- adsorbate-free β-Ga2O3(010), C atom (in C5HF6O2; bonded to 3 F and C; C-F 1.31 to 1.42 Å, C-C 1.57 Å) of reacted hexafluoroacetylacetone (enol) (split into C5HF6O2 (on Ga and O) and H (on O)), coverage 0.73 per nm²: r2SCAN ΔSCF on r2SCAN+rVV10 geometries (remark: its lab check passed, but had no case like this; the surface is metastable, as it has a lower form; other products may be lower; less sure, as electrons probably drifted into a level that the hole pulls down) C 1s BE (vs. E_vac of the adsorbate-free surface, one-point calibration to experiment) 298.13 eV
- perovskite SrTiO3 with 1 Al for Ti and 1 F for O in 8 formula units, lowest arrangement found, stress-free, space group P1: r2SCAN+rVV10 (remark: not checked against measurements; its symmetry isn't settled) mean bond distance around Sr 2.738 Å, shortest Sr–X bond (X = any bonded atom) 2.624 Å, ECN of Sr 11.8, maximum deviation of strontium from its ideal crystallographic position 0.09 Å, mean bond distance around Ti 1.943 Å, shortest Ti–X bond (X = any bonded atom) 1.807 Å
- cubic diamond (carbon), La(C), charge -1, no free-carrier scattering, 1e20 defects/cm³: PBEsol (partly with r2SCAN force constants) + T-matrix and Boltzmann transport (remark: the same calculation in r2SCAN missed its lab check on dopants that give free carriers; from a small supercell, whose images affect the defect strongly) lattice thermal conductivity κ_L at room temperature for a boundary mean free path of 20 nm 59.6 W/m·K, lattice thermal conductivity κ_L at room temperature for a boundary mean free path of 100 nm 150 W/m·K, lattice thermal conductivity κ_L at room temperature for a boundary mean free path of 1000 nm 261 W/m·K
- the gas-phase ion-pair formation e⁻ + CF3Cl → CF3⁺ + Cl⁻ + e⁻: ωB97M-V//ωB97X-D3(BJ) (remark: not checked against measurements) minimum energy thermochemically required for the reaction at 0 K 9.10 eV
- isolated neutral V–Cs atom pair, lowest electronic state found, head-on collision, by centre-of-mass energy: scalar-relativistic LDA (remark: not checked against measurements) minimum internuclear distance at a collision energy of 1 eV 2.073 Å, minimum internuclear distance at a collision energy of 3 eV 1.915 Å, minimum internuclear distance at a collision energy of 10 eV 1.679 Å, minimum internuclear distance at a collision energy of 30 eV 1.426 Å, minimum internuclear distance at a collision energy of 100 eV 1.129 Å, minimum internuclear distance at a collision energy of 300 eV 0.868 Å
- NaPt3O4 (Pm-3n), r2SCAN structure: r2SCAN + Boltzmann transport with a constant mean free path (remark: this method missed its lab check; the bands' parts of the mean Hall coefficient nearly cancel, so unequal scattering could change even its sign) ordinary low-field Hall coefficient R_H at 295 K (negative for electrons) 0.119 ×10⁻¹⁰ m³/C
- gaseous MnO(OH)2, name: dihydroxooxomanganese: ωB97M-V without VV10//ωB97X-D3(BJ) permanent electric dipole moment 1.53 D
- cubic SrTiO3 (Pm-3m), Al on Sr's site, in the growth that favours it most, with chemical potentials relative to the elements of -1.8 eV for Al and -2.83 eV for Sr: r2SCAN with HSE06 band edges + a hydrogenic model with r2SCAN's band mass (remark: not checked against measurements) ΔE_f(q = 0) with the Fermi energy at the VBM 2.11 eV